DFT results

Formula	Symmetry	Case	Theory	Result
AlN	F-43m	shear plane (111), shear direction [1-10], remaining stresses zero	r2SCAN	energy increase ΔE relative to the unsheared crystal at 35% shear strain 249.0 meV per atom
InAs	F-43m	under equibiaxial tensile strain in the (100) plane, relaxed along the normal	r2SCAN	energy relative to the unstrained crystal at 12% in-plane biaxial strain 152.4 meV per atom; energy relative to the unstrained crystal at 14% in-plane biaxial strain 198.5 meV per atom; energy relative to the unstrained crystal at 16% in-plane biaxial strain 248.4 meV per atom; energy relative to the unstrained crystal at 18% in-plane biaxial strain 300.8 meV per atom; energy relative to the unstrained crystal at 20% in-plane biaxial strain 353.7 meV per atom; energy relative to the unstrained crystal at 21% in-plane biaxial strain 380.0 meV per atom
CdS	P6₃mc	WZ, [10-10] tension, other σij = 0	r2SCAN	energy relative to the unstrained structure at 15% tensile strain 88.0 meV per atom; energy relative to the unstrained structure at 17.5% tensile strain 117.5 meV per atom; energy relative to the unstrained structure at 19.4% tensile strain 141.5 meV per atom; energy relative to the unstrained structure at 20% tensile strain 149.0 meV per atom; energy relative to the unstrained structure at 20.3% tensile strain 152.9 meV per atom
Si₂N₂O	Cmc2₁	sinoite, c < b < a, (001) plane sheared along [110], other stress components allowed to relax	r2SCAN	energy increase ΔE relative to the unsheared crystal at 1.4% shear strain 0.5 meV per atom; energy increase ΔE relative to the unsheared crystal at 3.5% shear strain 3.4 meV per atom; energy increase ΔE relative to the unsheared crystal at 7% shear strain 13.8 meV per atom; energy increase ΔE relative to the unsheared crystal at 10.5% shear strain 31.0 meV per atom; energy increase ΔE relative to the unsheared crystal at 14% shear strain 55.2 meV per atom; energy increase ΔE relative to the unsheared crystal at 17.5% shear strain 86.2 meV per atom